We ran r2SCAN on the (10-1) surface of Zn2Sn2AsP3 (C2) and found that its surface energy σ is 0.9 J/m2.

We ran r2SCAN on Li₂EuHfF₈ (I-4) (remark: the magnetic order is undecided) and found that its net spin moment is 0.6 Bohr magnetons per atom.

We ran a learned potential, quasi-harmonic to first order, on a structure that the potential relaxed and DFT didn't on hafnium germanate (I4₁/a) and found that its orientationally averaged coefficient of linear thermal expansion α at room temperature from a machine-learned interatomic potential is 4.2 ×10⁻⁶ K⁻¹, its mean αL (ML potential, 300–1000 K) is 5.5 ×10⁻⁶ K⁻¹, its Grüneisen γ (300 K, ML potential) is 1.08, its thermal pressure coefficient at room temperature from a machine-learning potential is 3.06 MPa/K, its axial thermal expansivity along a at room temperature using a machine-learned force field is 3.2 ×10⁻⁶ K⁻¹ and its linear thermal expansion coefficient along the b axis at room temperature from a machine-learned potential is 3.2 ×10⁻⁶ K⁻¹.

When ordered Sb₂Se₂.₂₅S₀.₇₅ (P-1) is calculated with r²SCAN+rVV10, the mass per unit volume is 5.44 g/cm^3, the E_hull (compound itself excluded from the hull) is 3 meV/atom and the cohesive energy Ec is 3.09 eV atom⁻¹.